Computed values

Task: estimate the PBE0-D3(BJ)//ωB97X-D3(BJ) result for the gas-phase proton-transfer reaction AlCl3 + HCOOH → Al(HCOO)Cl2 + HCl (remark: the same calculation in ωB97M-V missed its lab check on activation energies).
Answer: activation enthalpy at 298 K (from separated reactants, singlet path) -26.9 kJ/mol

Q: What does CCSD(T)//PBE0-D3(BJ) give for the gas-phase reaction ZnH2 + NH3 → ZnH(NH2) + H2 (remark: not checked against measurements; the barrier from the reactants' complex may be much higher)?
A: The activation enthalpy at 298 K (one step, from separated reactants) is 95.3 kJ/mol.

Q: What does ωB97M-V//ωB97X-D3(BJ) give for the silylation channel of the gas-phase MoOCl4 + Si2Cl6 reaction leading to MoO(SiCl3)Cl3 + SiCl4 (remark: not checked against measurements)?
A: The activation enthalpy at 298 K (from separated reactants, singlet path) is 185.0 kJ/mol.

Q: What does ωB97M(2)//PBE0-D3(BJ) give for the gas-phase reaction Ti(NMe2)3(O2CH) → TiH(NMe2)3 + CO2 (remark: not checked against measurements)?
A: The activation enthalpy at 298 K (one step) is 177.0 kJ/mol.